First-principles data

Task: estimate the GGA-PBE result for HfCu in P4/nmm (no spin).
Answer: formation enthalpy -0.16 eV/atom

Q: What does HSE06+D3 give for YI3 in P63/mmc?
A: The formation enthalpy is -1.49 eV/atom.
Experiment gives YI3 (R-3) a formation enthalpy of -137 kcal/mol (298 K).

Task: estimate the GGA-PBE result for Cs2CrO4 in P-3m1.
Answer: formation enthalpy -2.03 eV/atom
Measurements on Cs2CrO4 (Pnma) find a formation enthalpy of -341.45 kcal/mol (298.15 K, solution calorimetry).

Task: estimate the r2SCAN+rVV10 result for Li2DyErSe4 in R-3m.
Answer: formation enthalpy -1.96 eV/atom

Task: estimate the r2SCAN+rVV10 result for Cs2AgSb in Cmcm.
Answer: formation enthalpy -0.50 eV/atom

Q: What does r2SCAN+rVV10 give for ReCl4 in P-1?
A: The formation enthalpy is -0.88 eV/atom.

Task: estimate the GGA-PBE result for Pd5HgSe in P4/mmm.
Answer: formation enthalpy -0.20 eV/atom

Task: estimate the r2SCAN+rVV10 result for RhSb2 in P21/c (nonmagnetic calculation).
Answer: formation enthalpy -0.51 eV/atom